Calculated properties

PET-OMat-S (machine-learned potential) gives Li$_{Mg}$ in In$_{3}$CuIr$_{2}$Mg$_{3}$ (P-62m) (1-in-9 replacement) an energy of substitution of 0.28 eV.
MACE-MPA-0 (machine-learned potential) gives V$_{Co}^{0}$ in CoLaSrH$_{6}$ (F-43m) (36-atom supercell, referenced to the pure elements) an E$_{f}$ of 0.87 eV.
DFT-HSE06 gives P$_{Te}$ in stannite-type SnCdCu$_{2}$Te$_{4}$ (1-in-16 replacement) (remark: doubtful: the run may have ended in a false, metastable or unconverged electronic or spin state) a calculated maximum gap around the Fermi energy of 0.596 eV and a calculated energy gap between occupied and unoccupied states of 0.000 eV.
DFT-HSE06 predicts that a neutral Ni vacancy (site 4 of 4) in RhCoNi4Al6 (Pmm2) (24-atom cell, from the pure elements) (remark: doubtful: it includes the strain energy of another functional's geometry) has an E$_{f}$ of 1.38 eV.